Simulation summary

We ran r2SCAN+rVV10 on In31VTe16S32 (Cm, #8) and found that its enthalpy of formation is -0.62 eV atom⁻¹.
When Ca2GeN2 (P42/mbc) is calculated with DFT (r2SCAN), the enthalpy of formation is -0.97 eV atom⁻¹.
We ran DFT (r2SCAN) on Na2GdCl5 (Pnma, #62) and found that its enthalpy of formation is -2.35 eV atom⁻¹.
When BaCuSb (P6_3/mmc, #194) is calculated with r2SCAN+rVV10, the enthalpy of formation is -0.84 eV atom⁻¹.